Calculated properties

CsZnAlF6 (No. 74) by GGA-PBE → ΔEf -3.02 eV/atom
Rb4Hf3O8 (No. 166) by r²SCAN → ΔEf -2.72 eV/atom
TlLuSe2 (No. 166) by vdW-DF-cx → calculated density 8.24 g cm⁻³, E_compound − E_competing phases -71 meV atom⁻¹
BiB3S6 (No. 146) by DD-r2SCANH with spin-orbit coupling → excess of the smallest direct bandgap over the fundamental bandgap at the DD-r2SCANH level 0.04 eV
MnRe2O8 (No. 12) by r2SCAN+U+rVV10 → average volume per atom 14.5 Å³/atom
H2SiO2 (No. 204) by r²SCAN → ΔEf -1.80 eV/atom
ZrV2H6 (I41md) by r²SCAN → ΔEf -0.34 eV/atom
VMoO5 (No. 40) by r²SCAN → magnetic moment 0.00 μB per atom
EuRhGa3 (No. 63) by r²SCAN → modulus of elasticity in shear 41.6 GPa, elastic modulus 108 GPa
Ni2CuAl (No. 225) by r²SCAN → calculated Eg 0.00 eV
NaLi2Sb (Fm-3m) by DD-RSH-CAM with spin-orbit coupling → calculated Eg^dir − Eg (DD-RSH-CAM) 1.23 eV
Na2AgBi (No. 194) by r²SCAN → ΔEf -0.34 eV/atom
Mn3Ni2Si (No. 227) by r²SCAN → calculated density 6.77 g cm⁻³, E_compound − E_competing phases -43 meV atom⁻¹, cohesive energy (E_coh) 4.35 eV/atom, DOS(EF) 0.53 per eV per atom
CaCd2F6 (No. 71) by r²SCAN → calculated density 5.31 g cm⁻³, E_compound − E_competing phases 2 meV atom⁻¹, cohesive energy (E_coh) 4.13 eV/atom
Ba2HfSnO6 (No. 225) by HSE → calculated minimum direct energy gap 5.91 eV, calculated energy gap including spin-orbit interaction 5.91 eV, calculated density 7.78 g cm⁻³, E_compound − E_competing phases -8 meV atom⁻¹
Na2Mn2Cl3F3 (No. 155) by r2SCAN+U → average volume per atom 18.1 Å³/atom